First-principles data

DFT (LDA) gives La$_{2}$Fe$_{2}$Al$_{2}$C in C2/m (+1.6% biaxial strain in the (001) plane) a N(E) within ~0.2 eV of E$_{F}$ of 0.735 states/eV per atom, an elastic strain energy of 4.591 meV per atom and a mean biaxial stress (tension positive) of 2.536 GPa.

MGGAC gives RuPd in P4/nmm a N(E) within ~0.2 eV of E$_{F}$ of 1.018 states/eV per atom and a mean magnitude of the group velocity on the Fermi surface of 4.716 10⁵ m/s.

DFT-PBEsol gives Lu$_{2}$SbTe in P4/mmm a N(E) within ~0.2 eV of E$_{F}$ of 0.354 states/eV per atom, a mean magnitude of the group velocity on the Fermi surface of 7.534 10⁵ m/s, a modulus of rigidity (Hill average) of 39.45 GPa, a VRH-averaged elastic modulus E of 99.98 GPa, an elastic stiffness coefficient c$_{11}$ of 120.9 GPa and an elastic stiffness coefficient c$_{12}$ of 77.32 GPa.

DFT-PBEsol predicts that kotulskite (PdTe) in P63/mmc (-0.75% uniaxial strain along [0001]) has a N(E) within ~0.2 eV of E$_{F}$ of 0.507 states/eV per atom, an elastic strain energy of 0.419 meV per atom and an axial stress under uniaxial loading (tensile positive) of -0.916 GPa.

BEEF-vdW gives TiAgNiAl in F-43m (on the lattice of TiRhNiAl) a N(E) within ~0.2 eV of E$_{F}$ of 0.527 states/eV per atom, a mean magnitude of the group velocity on the Fermi surface of 3.225 10⁵ m/s, a largest on-site spin moment of 0.000 μ_B, a direction-averaged Drude plasma frequency of 3.289 eV and an orientation-averaged ρλ product of 15.86 10⁻¹⁶ Ω m².

WC predicts that niobium subnitride in R$\bar{3}$m has a N(E) within ~0.2 eV of E$_{F}$ of 0.734 states/eV per atom and a mean magnitude of the group velocity on the Fermi surface of 4.011 10⁵ m/s.

DFT-HSE06 predicts that Ti$_{2}$TaNi in P4/mmm has a N(E) within ~0.2 eV of E$_{F}$ of 0.505 states/eV per atom, a mean magnitude of the group velocity on the Fermi surface of 3.383 10⁵ m/s, a modulus of rigidity (Hill average) of 73.08 GPa, a VRH-averaged elastic modulus E of 191.7 GPa, an elastic stiffness coefficient c$_{11}$ of 306.2 GPa and an elastic stiffness coefficient c$_{12}$ of 69.28 GPa.

optB88-vdW predicts that HfSn$_{2}$Te$_{6}$ in R$\bar{3}$ (at 2 GPa) has a N(E) within ~0.2 eV of E$_{F}$ of 0.772 states/eV per atom.

MS-B86bl gives BaMoN$_{2}$ in P4/nmm a N(E) within ~0.2 eV of E$_{F}$ of 0.935 states/eV per atom.

DFT-r2SCAN gives BaGa$_{6}$ in P4/mmm a N(E) within ~0.2 eV of E$_{F}$ of 0.382 states/eV per atom.

AM05 predicts that Nb3Co2Cu in P-3m1 has a N(E) within ~0.2 eV of E$_{F}$ of 0.855 states/eV per atom.

DFT-PBEsol gives ordered Sn$_{0.25}$Si$_{0.75}$ in Cmcm (-3% biaxial strain in the (001) plane, other dimensions held) a N(E) within ~0.2 eV of E$_{F}$ of 0.182 states/eV per atom, an elastic strain energy of 26.14 meV per atom and a mean biaxial stress (tension positive) of -6.320 GPa.

DFT-r2SCAN predicts that Zr$_{4}$SiC$_{2}$S in P$\bar{6}$m2 has a N(E) within ~0.2 eV of E$_{F}$ of 0.359 states/eV per atom.

r2SCAN+rVV10 gives CaCoPtO$_{6}$ in P312 (on the lattice of CaIrPtO6) a N(E) within ~0.2 eV of E$_{F}$ of 0.459 states/eV per atom, a spin polarisation near the Fermi level of -96.14 % and a largest on-site spin moment of 0.977 μ_B.

DFT-PBEsol predicts that TiZrSSe$_{3}$ in P3m1 (on the lattice of TiPtSSe3) has a N(E) within ~0.2 eV of E$_{F}$ of 0.225 states/eV per atom.

DFT-r2SCAN predicts that ScZrSnN in P$\bar{6}$m2 has a N(E) within ~0.2 eV of E$_{F}$ of 0.344 states/eV per atom.

DFT-HSE06 predicts that Cu3SbTe4 in I-42m has a N(E) within ~0.2 eV of E$_{F}$ of 0.113 states/eV per atom.

DFT-HSE06 predicts that FeNi$_{2}$ZnN in P4/mmm has a N(E) within ~0.2 eV of E$_{F}$ of 0.253 states/eV per atom and a spin polarisation near the Fermi level of 1.91 %.

DFT (LDA) predicts that Sc$_{2}$MnCo$_{2}$Sn in P$\bar{3}$m1 has a N(E) within ~0.2 eV of E$_{F}$ of 1.106 states/eV per atom, a spin polarisation near the Fermi level of -31.15 % and a largest on-site spin moment of 2.738 μ_B.

DFT-r2SCAN gives Ba$_{2}$MnZn$_{2}$As$_{2}$O$_{2}$ in I4/mmm (+1% biaxial strain in the (001) plane, other dimensions held) a N(E) within ~0.2 eV of E$_{F}$ of 0.050 states/eV per atom, a spin polarisation near the Fermi level of 46.82 %, a largest on-site spin moment of 4.205 μ_B, an elastic strain energy of 2.477 meV per atom and a mean biaxial stress (tension positive) of 1.970 GPa.

DFT (LDA) predicts that Fe$_{2}$PtPd in P4/mmm has a N(E) within ~0.2 eV of E$_{F}$ of 0.720 states/eV per atom, a mean magnitude of the group velocity on the Fermi surface of 4.147 10⁵ m/s, a spin polarisation near the Fermi level of -26.41 % and a largest on-site spin moment of 2.701 μ_B.

r2SCAN+SOC gives Al3BN2As2 in P3m1 a N(E) within ~0.2 eV of E$_{F}$ of 0.062 states/eV per atom.

vdW-DF3-opt1 predicts that NbMoPt$_{4}$ in Pmmm has a N(E) within ~0.2 eV of E$_{F}$ of 0.599 states/eV per atom.

BEEF-vdW gives HfReSi in P$\bar{6}$2m (on the lattice of TaReSi) a N(E) within ~0.2 eV of E$_{F}$ of 0.258 states/eV per atom.

optB88-vdW gives Ge$_{3}$PbC$_{4}$ in Pm a N(E) within ~0.2 eV of E$_{F}$ of 0.223 states/eV per atom.

optB88-vdW gives Y2InAl in Amm2 (on the lattice of Y2InSn) a N(E) within ~0.2 eV of E$_{F}$ of 0.924 states/eV per atom.

r2SCAN+D3(BJ)-ATM predicts that SnTi$_{2}$Se$_{6}$ in R$\bar{3}$ has a N(E) within ~0.2 eV of E$_{F}$ of 0.200 states/eV per atom.

MS2 gives LaPdZnGe$_{2}$ in I$\bar{4}$m2 (+1% biaxial strain in the (110) plane) a N(E) within ~0.2 eV of E$_{F}$ of 0.249 states/eV per atom.

r2SCAN+SOC predicts that Nb$_{4}$TiMo in P$\bar{3}$m1 has a N(E) within ~0.2 eV of E$_{F}$ of 1.233 states/eV per atom.

LDA+SOC gives Ga$_{2}$Al$_{2}$N$_{3}$As in Pmm2 a N(E) within ~0.2 eV of E$_{F}$ of 0.106 states/eV per atom.

DFT-HSE06 predicts that Y$_{4}$C$_{2}$SbAs in P$\bar{6}$m2 has a N(E) within ~0.2 eV of E$_{F}$ of 0.239 states/eV per atom.

WC gives MnFeNiGa in F$\bar{4}$3m a N(E) within ~0.2 eV of E$_{F}$ of 0.627 states/eV per atom, a mean magnitude of the group velocity on the Fermi surface of 1.628 10⁵ m/s, a spin polarisation near the Fermi level of 84.62 % and a largest on-site spin moment of 2.705 μ_B.